Calculated properties

Formula  Symmetry  Case  Functional  Remark  Result
β-gallia  C2/m, No. 12  complex formed by lithium replacing gallium and nitrogen replacing oxygen, charge 0, spin 1/2, on the O site with 3 Ga at a mean 1.91 Å and the Ga site with 6 O at a mean 2.00 Å, about C1 symmetry, nucleus: Li with 5 O at 1.94 to 2.22 Å, part of the defect, 2.98 Å from the atom with the most spin  HSE06 hybrid DFT  -  isotropic ⁷Li hyperfine coupling a -0.13 MHz; axial ⁷Li hyperfine coupling b (A∥ = a + 2b) 1.10 MHz; quadrupole coupling eQVzz/h of ⁷Li -0.16 MHz; net spin on the atom (in its Voronoi cell) 0.004 electrons
loss of one I atom from adsorbed CH3CH2I to the Mo(110) surface, leaving C2H5* and I*, at a (CH3)3CN precoverage of 2.9 per nm²  -  1.75 nm² cell  rev-vdW-DF2  this method missed its lab check on clean surfaces' barriers  activation barrier from the adsorbed reactant 0.31 eV; reverse activation barrier from the separately adsorbed products 2.35 eV
amorphous In-Ga-Zn oxide (In:Ga:Zn = 1:2:1)  -  H atom (neighbours Ga at 1.61 Å (which has 4 O); nearest O at 2.58 and 2.63 Å) at interstitial H (charge -1; as H on metal; nearest metals Ga at 1.6 Å, Ga at 2.7 Å, Zn at 2.7 Å, Zn at 3.0 Å and Zn at 3.3 Å)  LAK on r²SCAN geometries  such values missed their lab check, which had only other elements; a learned potential made the glass; usually not the lowest form at this charge  quadrupole coupling C_Q of ²H 0.064 MHz; field-gradient asymmetry η 0.05
step HF* → F* + H* on the Si-terminated Mo3Si(110) surface with a F precoverage of 8.9 nm⁻²  -  1.35 nm² cell  rev-vdW-DF2  this method missed its lab check on clean surfaces' barriers; the surface itself rearranges; any barrier to entering the layer is left out  energy of the transition state relative to the gas-phase reactant 0.07 eV
amorphous In-Ga mixed oxide with a molar In-to-Ga ratio of 1:1  -  O atom (bonded to 3 In and 1 Ga; 3.74 Å from the defect) at an O vacancy (charge 0; the missing O was bonded to 3 In and 1 Ga; nearest metals Ga at 1.6 Å, In at 2.1 Å, In at 2.6 Å, In at 2.6 Å and Ga at 3.6 Å)  r2SCAN meta-GGA  not checked against measurements; a learned potential made the glass; with the core hole its sign may differ  initial-state O 1s binding-energy shift (relative to its element's mean in the defect-free film) 0.10 eV; initial-state O 1s binding-energy shift (relative to the same atom without the defect) 0.06 eV
antipolar orthorhombic (Pbca) Hf0.5Zr0.5O2 with Al on 12.5% of the cation sites and compensating vacancies on 3.12% of the O sites  -  clamped to the polar phase's (001) plane at -2% biaxial strain, in its own lowest orientation, one quasi-random Hf14Zr14Al4O62 cell  DFT (PBEsol)  not checked against measurements  shortest edge of the pseudocubic cell 4.895 Å; middle edge of the pseudocubic cell 5.113 Å; longest edge of the pseudocubic cell 5.180 Å
wurtzite AlN  P63mc  C on N's site next to Ga on Al's site, charge +1, spin 1, about C1 symmetry, nucleus: N with 4 Al at 1.85 to 1.93 Å, 3.14 Å from the atom with the most spin  PBEsol on HSE06 geometries  -  isotropic ¹⁴N hyperfine coupling a 1.41 MHz; axial ¹⁴N hyperfine coupling b (A∥ = a + 2b) 1.70 MHz; quadrupole coupling eQVzz/h of ¹⁴N 0.42 MHz; net spin on the atom (in its Voronoi cell) 0.064 electrons
free-standing 2H-MoTe2 monolayer with Pb at the Te site  -  -  HSE06 hybrid DFT  a lower bound, as the guest's own compounds aren't counted; not checked against measurements  formation energy when neutral (Mo-rich, with Pb from fcc Pb) 1.56 eV; formation energy when neutral (Te-rich, with Pb from fcc Pb) 2.06 eV
dissociation of adsorbed cyclo[C(CH3)(SiCl3)CHCHCHCH] into adsorbed methylcyclopentadienyl (MeCp) and adsorbed SiCl3 on the Sc/Si-terminated (010) surface of ScSi, with lattice axes c < a < b  -  -  harmonic transition-state theory on r²SCAN+rVV10//rev-vdW-DF2  the same calculation in rev-vdW-DF2 missed its lab check on barriers; the path may rise further; the barrier may be far too high, as the path may not begin at the reactant's lowest pose; only an estimate, as no saddle converged  log10 of the forward rate constant in s⁻¹ (200 °C) 9.9; log10 of the forward rate constant in s⁻¹ (300 °C) 10.4; log10 of the forward rate constant in s⁻¹ (400 °C) 10.8; log10 of the backward rate constant in s⁻¹ (300 °C, per site at unit coverages) -16.6; log10 of the reaction probability per collision from the gas (300 °C) 0.0
α-cristobalite SiO2(101) surface with 4.9 single silanol groups per nm²  -  C atom (in C7H9MgO3; bonded to H, O and 2 C) of the adsorbed product of the step O-Mg(EtCp)* + O3 → O-Mg(EtCpO3)* (earlier: Mg(EtCp)2 binds at O-H and loses EtCp as EtCpH), coverage 0.61 per nm²  r²SCAN ΔSCF on r²SCAN+rVV10 geometries  not checked against measurements; the product may have lower forms  core-level C 1s binding-energy shift (relative to C bonded to H, 2 C and Mg in gaseous Mg(EtCp)2, C-C 1.42 Å, C-Mg 2.32 Å) 1.58 eV; initial-state part of the C 1s shift (relative to C bonded to H, 2 C and Mg in gaseous Mg(EtCp)2, C-C 1.42 Å, C-Mg 2.32 Å) 1.76 eV; final-state (screening) part of the C 1s shift (relative to C bonded to H, 2 C and Mg in gaseous Mg(EtCp)2, C-C 1.42 Å, C-Mg 2.32 Å) -0.18 eV
O vacancy with added H near the interface of SiO2 on Si0.75Ge0.25(110) strained to Si  -  0.3 Å into the amorphous SiO2 from interface 1  r2SCAN meta-GGA  one site in one model; shallow levels aren't counted  stable charge with the Fermi level at the VBM of Si0.75Ge0.25 1 e; stable charge with the Fermi level at the CBM of Si0.75Ge0.25 -1 e
monoclinic HfO2(001) on amorphous SiO2  -  Si atom (bonded to 3 O at 1.64 to 1.69 Å and 1 N at 1.67 Å; bonded to the added N; 0.6 Å into the amorphous SiO2 from the interface) at an O vacancy with added N (charge -1; 0.3 Å into the monoclinic HfO2 from the interface) in a stack  HSE06 ΔSCF  atoms' shifts narrowly missed their lab check; one small model of the interface; the frozen core made Si's shifts 12% too large in test molecules  core-level Si 2p binding-energy shift (relative to the mean line inside the amorphous SiO2 without the defect) -1.70 eV
bare amorphous Al2O3  -  surface Al atom (bonded to 3 O, and to C of the adsorbate; level with the adsorbate-free surface's top heavy atom) beside intact adsorbed InMe3, coverage 0.90 per nm²  r²SCAN on r²SCAN+rVV10 geometries  one small patch, and a learned potential made the glass; partly dissociated, with a bond stretched by over 18%; at best metastable, as a reacted form is lower  Bader charge of Al (ground state) 2.44 e; Bader charge of Al (with the core hole, counting its charge) 2.79 e
m-hafnium dioxide  -  complex formed by tin replacing hafnium and a hydrogen interstitial, net spin 1 μB at charge 0 and 0 μB at charge -1, in a metastable form at charge -1  HISS  one charge is never the lowest (negative U); the host also self-traps holes; such barriers missed their lab check, and real ones can be far lower  Marcus capture barrier (hole capture at charge -1) 2.28 eV
ZrSiO4  I41/amd  Y on Zr's site, charge +1, spin 1, about C1 symmetry, nucleus: O with 1 Si at 1.60 Å, 1 Zr at 2.17 Å and 1 Y at 2.34 Å, 3.15 Å from the atom with the most spin  r²SCAN on HSE06 geometries  -  quadrupole coupling eQVzz/h of ¹⁷O 3.42 MHz; net spin on the atom (in its Voronoi cell) 0.082 electrons
CdSe  F-43m  in tension along [100], other stresses relaxed  r2SCAN meta-GGA  -  distance between the Cd-Se neighbours that the load stretches most (at 12.5% tensile strain) 2.687 Å; distance between the Cd-Se neighbours that the load stretches most (at 15% tensile strain) 2.698 Å; distance between the Cd-Se neighbours that the load stretches most (at 17.5% tensile strain) 2.710 Å; distance between the Cd-Se neighbours that the load stretches most (at 20% tensile strain) 2.724 Å; distance between the Cd-Se neighbours that the load stretches most (at 22.5% tensile strain) 2.739 Å; distance between the Cd-Se neighbours that the load stretches most (at 25% tensile strain) 2.756 Å
isolated slab of 6 cation layers cleaved from bulk rutile GeO2 (P42/mnm) along the (100) plane  -  2×2 cell, with 3 HF taken up on each face per 51 Å² cell  r²SCAN+rVV10  not checked against measurements; sensitive to the arrangement of H  magnitude of the difference between its faces' vacuum levels 0.53 eV; change in ionisation energy from the bare film (from the bulk band edge, mean of both faces) -0.46 eV
niobium trialuminide  I4/mmm, No. 139  phosphorus diffusing interstitially, in the fastest direction, within the (001) plane  r²SCAN+rVV10 + harmonic transition-state theory on rescaled r²SCAN geometries and vibrations  not checked against measurements; most of the impurity would be trapped at vacancies, so a measured diffusivity would be lower  log10 of the diffusivity in m²/s (100 °C) -16.1; log10 of the diffusivity in m²/s (400 °C) -11.8; log10 of the diffusivity in m²/s (800 °C) -9.8; activation energy of diffusion (Arrhenius slope at 400 °C) 0.73 eV; log10 of the diffusion prefactor D0 in m²/s (400 °C) -6.4
outward B diffusion at NiAl(100) (Al-terminated)  -  1.5 B atoms/nm², from its most stable site up to 2.15 Å deep to that on the surface  RPBE on rescaled rev-vdW-DF2 geometries  not checked against measurements; a host atom moved far off its site; metastable, as a structure with a displaced host atom lies lower; the saddle leads to a state with a displaced host atom  overall barrier (without zero-point energy) 0.34 eV
amorphous In-Ga-Zn-O (In:Ga:Zn = 1:1:4)  -  Zn atom (with a share of the trapped electrons; neighbours O at 1.96 and 1.97 Å; nearest metal Zn at 2.42 Å; 1.66 Å from the defect) at an O vacancy with one H 4.2 Å away (charge -1; as H on metal; the missing O was bonded to 4 Zn; the metals nearest to the vacant site are Zn at 1.5 Å, Zn at 1.7 Å, In at 2.1 Å, Zn at 2.7 Å and Zn at 3.3 Å)  r2SCAN meta-GGA  not checked against measurements; a learned potential made the glass; it may ionize in a larger cell; metals trap two of the electrons, and in HSE06 such forms are almost never as stable as charge +1; without the cell's charged background, about 0.2 eV higher per unit of positive charge; with the core hole its sign may differ  initial-state Zn 1s binding-energy shift (relative to its element's mean in the defect-free film) 0.56 eV; initial-state Zn 1s binding-energy shift (relative to the same atom without the defect) 0.57 eV
gaseous IrCl2  -  name: iridium dichloride  G0W0@ωB97X-D3(BJ)//ωB97X-D3(BJ)  not checked against measurements  binding energy of occupied level 7 (counted from the highest, with levels of like energy grouped) 12.7 eV; binding energy of occupied level 8 (counted from the highest, with levels of like energy grouped) 12.7 eV; binding energy of occupied level 9 (counted from the highest, with levels of like energy grouped) 12.9 eV; binding energy of occupied level 10 (counted from the highest, with levels of like energy grouped) 14.5 eV; binding energy of occupied level 11 (counted from the highest, with levels of like energy grouped) 15.3 eV; binding energy of occupied level 12 (counted from the highest, with levels of like energy grouped) 15.9 eV
bare SnO2 rutile (110)  -  etch step *OH + *OH → *O + H2O(g) (H2O forming from OH and a neighbouring OH; once the site has reacted with 2 HF), 1.29 nm² cell  r²SCAN+rVV10  sensitive to the slab's thickness; the initial surface may have a lower form  highest occupied level of the slab (before the step, relative to vacuum) -7.93 eV; lowest unoccupied level of the slab (before the step, relative to vacuum) -6.48 eV
gas-phase reaction Ti(nPr)(OMe)3 → Ti(OMe)3 + nPr  -  -  ωB97M-V//PBE0-D3(BJ)  -  Gibbs energy of reaction at 500 K and 1 bar 113 kJ/mol; Gibbs energy of reaction at 700 K and 1 bar 70 kJ/mol
SiH2SiH2 on δ-Ni2Si(100) in the b < a < c setting, Ni-terminated, precovered with PF3 (2.9 nm⁻²)  -  1.05 nm² cell  RPBE//rev-vdW-DF2  the same calculation in rev-vdW-DF2 missed its lab check on clean surfaces; the layer rearranges into a higher form than its reference, and a lower one may exist  formation energy (against SiH4(g) and H2(g)) -1.16 eV; change in adsorption energy from the clean surface (positive if weaker) 0.52 eV
YAG (yttrium aluminum garnet)  -  gold replacing aluminum, on the 24d site with 4 O neighbours at a mean 1.77 Å  r2SCAN meta-GGA  the spin is unsure  unpaired electrons (charge +3) 1; unpaired electrons (charge +2) 2; unpaired electrons (charge +1) 1; unpaired electrons (charge 0) 0.0; unpaired electrons (charge -1) 1; unpaired electrons (charge -2) 0.0
the aqueous equilibrium [V(H2O)6]³⁺ + C6H5O7³⁻ ⇌ [V(C6H5O7)(H2O)3] + 3 H2O  -  ligand, in any protonation state: citrate  r²SCAN-D4/SMD//B3LYP-D4 with no outer waters  the same calculation in ωB97M-V/SMD missed its lab check; the method's mean absolute error on like measurements is 10.1 log units  log10 of the binding constant at 25 °C 40.9
the reaction Mo(N(CH3)2)2* → Mo(CH3NCH2)(N(CH3)2)* + H* on Mo/Si-terminated tetragonal MoSi2(110)  -  -  optB88-vdW//rev-vdW-DF2  the same calculation in rev-vdW-DF2 missed its lab check; the barrier may be too low, as DFT didn't follow the whole path  activation barrier from the adsorbed reactant 0.69 eV
ditantalum carbide  P-3m1, No. 164  lithium diffusing by the vacancy mechanism, on Ta's site, paired with a vacancy of Ta  r2SCAN meta-GGA  -  magnetic moment of Li (at the transition state) 0 μB; relaxation volume (at the transition state) -5.1 Å³; shortest Li-C distance (at the transition state) 2.09 Å
rhombohedral perovskite lanthanum aluminum oxide  -  complex formed by nitrogen replacing oxygen and an aluminum monovacancy, in its lowest form at each charge  DD-r²SCAN  rough, as the host's stress is far from linear; not checked against measurements  lowest principal value of the elastic dipole (positive if it expands the crystal) (charge +2, Fermi level at the valence band top) 3.9 eV; middle principal value of the elastic dipole (positive if it expands the crystal) (charge +2, Fermi level at the valence band top) 9.2 eV; highest principal value of the elastic dipole (positive if it expands the crystal) (charge +2, Fermi level at the valence band top) 14.9 eV
amorphous In-Zn mixed oxide with a molar In-to-Zn ratio of 2:1  -  In atom (neighbours O at 2.02, 2.07, 2.10, 2.29 and 2.37 Å; nearest metal Zn at 2.78 Å; 2.72 Å from the defect) at an O vacancy with one H 3.6 Å away (charge 0; as H on metal; the missing O was bonded to 3 In; the metals nearest to the vacant site are In at 2.0 Å, In at 2.0 Å, In at 2.7 Å, In at 3.4 Å and In at 3.5 Å)  r2SCAN meta-GGA  not checked against measurements; a learned potential made the glass; it may ionize in a larger cell; this method's Ga and In couplings were 30 to 70% too small in two measured radicals; the isotropic part lacks core polarization; this form is never the stable one in HSE06  isotropic ¹¹⁵In hyperfine coupling -48.8 MHz; principal ¹¹⁵In hyperfine value (smallest in size) -35.9 MHz; principal ¹¹⁵In hyperfine value (middle in size) -55.0 MHz; principal ¹¹⁵In hyperfine value (largest in size) -55.6 MHz
4H-carborundum  -  sulfur replacing carbon, 4H polytype, charge +1, spin 1/2, on the hexagonal site of C, about Cs symmetry, nucleus: Si with 4 C at 1.88 to 1.90 Å, 2.72 Å from the atom with the most spin  PBEsol on HSE06 geometries  the isotropic part lacks core polarization  isotropic ²⁹Si hyperfine coupling a 1.73 MHz; axial ²⁹Si hyperfine coupling b (A∥ = a + 2b) -1.97 MHz
Ta(CH3O)3* + CH3O* formation from Ta(CH3O)4* on the (10-11) plane of ε-TaN with a terminating N layer  -  -  harmonic transition-state theory on rev-vdW-DF2  this method missed its lab check on barriers  log10 of the forward rate constant in s⁻¹ (200 °C) 7.4; log10 of the forward rate constant in s⁻¹ (300 °C) 8.6; log10 of the forward rate constant in s⁻¹ (400 °C) 9.5; log10 of the backward rate constant in s⁻¹ (300 °C, per site at unit coverages) 5.0